Computed values

monoclinic In₃Al₂P₃Sb₂(010) in Cm, t_film = 6.3 Å by DFT-r2SCAN => ionization potential (IP) 5.36 eV
orthorhombic magnesium orthogermanate(010) in Pbam, t_film = 18.0 Å by HISS => ionization potential (IP) 8.30 eV
monoclinic CaTlI₃ in P2₁/m, 2D sheet, 2L by SOGGA => ionization potential (IP) 5.79 eV
orthorhombic BaTeS₃(001) in Pnma, t_film = 11.0 Å by SG4 => ionization potential (IP) 4.74 eV
orthorhombic BiSbS₂I₂ in Pmn2₁, 2D sheet, 2L by DFT (LDA) => ionization potential (IP) 5.67 eV
Ga6Se5S, neutral Se vacancy (site 4 of 5) in a sheet, 36-atom cell by r2SCAN+D3(BJ)-ATM => ionization potential (IP) 5.72 eV
tetragonal In₂GaAl₂Sb₅(100) in I-4m2, t_film = 8.9 Å by MS0 => ionization potential (IP) 4.76 eV
cubic CoAsTe(001) in P2₁3, t_film = 11.8 Å by DFT-PBEsol => ionization potential (IP) 4.71 eV
tetragonal ZrMoO₄(110) in I4₁/amd, t_film = 8.8 Å by DFT-PBEsol => ionization potential (IP) 3.76 eV
monoclinic Si₃CSn₂(010) in Cm, t_film = 3.8 Å by DFT-HSE06 => ionization potential (IP) 5.09 eV
orthorhombic Rb₂TiF₅(010) in Immm, t_film = 12.6 Å by DFT-HSE06 => ionization potential (IP) 3.61 eV
orthorhombic silver aluminum telluride(010) in Pmn2₁, t_film = 8.8 Å by DFT-PBEsol => ionization potential (IP) 4.82 eV
Cd2Hg2ZnS5 in I-4m2, (100) surface, 8.1 Å film by DFT (LDA) => ionization potential (IP) 5.82 eV
monoclinic VAlO₃(100) in P2₁/m, t_film = 19.6 Å by r2SCAN+D3(BJ) (remark: not the ground state) => ionization potential (IP) 4.99 eV
tetragonal HgZnSe₂(110) in I-42d, t_film = 10.4 Å by DFT-r2SCAN => ionization potential (IP) 5.74 eV
Sr2InNbO6 in P21/c, (010) surface, 5.8 Å film by DFT-r2SCAN => ionization potential (IP) 5.10 eV
orthorhombic potassium permanganate(001) in Pnma, t_film = 11.1 Å by DFT-PBEsol => ionization potential (IP) 7.58 eV
ScPoBr in Pmmn, sheet, 2 layers by DFT (LDA) => ionization potential (IP) 4.92 eV
tetragonal NaTaN₂(110) in I-42d, t_film = 3.8 Å by DFT-PBEsol => ionization potential (IP) 4.02 eV
MgZn2F6 in P-31m, (10-10) surface, 13.3 Å film by HSEsol => ionization potential (IP) 9.29 eV
triclinic BaAs₂Te₂Se₆(110) in P-1, t_film = 13.0 Å by DFT-r2SCAN => ionization potential (IP) 5.00 eV
chalcopyrite copper gallium diselenide(110), t_film = 5.9 Å by DFT-HSE06 => ionization potential (IP) 6.05 eV
CuBO2 in I-42d, (110) surface, 9.1 Å film by DFT-HSE06 => ionization potential (IP) 5.97 eV
hexagonal molybdenum ditelluride in P-6m2, 2D sheet, 2L by DFT-HSE06 => ionization potential (IP) 5.17 eV [experiment: MoTe2 (P63/mmc): ionisation energy = 4.9 eV ((0001) face, photoemission)]
rhombohedral strontium nitride hydride(11-20) in R-3m, t_film = 13.2 Å by DFT-HSE06 => ionization potential (IP) 2.79 eV
orthorhombic Cd₅S₃Se₂(010) in Imm2, t_film = 10.5 Å by r2SCAN+D4 => ionization potential (IP) 6.06 eV
Sn3S4Se2 in R3, sheet, 1 layer by r2SCAN+D3(BJ) (remark: doubtful) => ionization potential (IP) 6.62 eV
rhombohedral cesium strontium bromide(11-20) in R3c, t_film = 4.2 Å by SCAN+rVV10 => ionization potential (IP) 6.47 eV
monoclinic Mg₂CdHgSe₄(010) in Cm, t_film = 6.4 Å by HISS+SOC => ionization potential (IP) 6.56 eV
orthorhombic CaHOF(100) in Pmn2₁, t_film = 10.6 Å by rVV10 => ionization potential (IP) 5.94 eV
triclinic SrPS₄(110) in P-1, t_film = 10.8 Å by TASK => ionization potential (IP) 6.28 eV
monoclinic SrLaAgSe₃(001) in P2₁/m, t_film = 9.7 Å by DFT-HSE06 => ionization potential (IP) 5.34 eV